Simulation summary

AK13 gives CrAlF6 (space group R-3) a largest spin moment on one atom of 2.904 μB.
DFT-PBEsol gives As2 Ga4 P1 Sb1 (space group R3m) an elastic constant C44 of 35.34 GPa, a Poisson's ratio (Hill average) of 0.256, a Vickers hardness (empirical estimate) of 5.784 GPa, a longitudinal speed of sound in a polycrystal of 4.761 km/s, a transverse speed of sound in a polycrystal of 2.727 km/s and an elastic Debye temperature of 315.2 K.
DFT (r2SCAN) gives O6 Pb1 Sn2 Sr1 (space group R3) (under uniaxial strain of +1.6% in the [0001] direction, other dimensions fixed) an energy relative to the unstrained cell of 1.105 meV/atom and a uniaxial stress, positive in tension of 1.423 GPa.
B3LYP predicts that Ga2Al3P3Sb2 (space group R3m) has a calculated band gap of 0.9 eV.
r²SCAN+SOC gives As1 Ba1 Ge2 P1 Ru4 Sr1 (space group Amm2) a volume of 20 Å³/atom.
SG4 predicts that Al4 Ga1 N2 P3 (space group I-4m2) has a volume of 16 Å³/atom.
DFT-PBEsol gives K1 O4 Ta1 Tl2 (space group Cm) (-1% isotropic strain within the (001) plane) a calculated smallest direct gap of 3.099 eV.
DFT (LDA) gives Fe1 Ga2 (space group Fm-3m) (remark: not the ground state; doubtful) a bulk modulus of 140 GPa.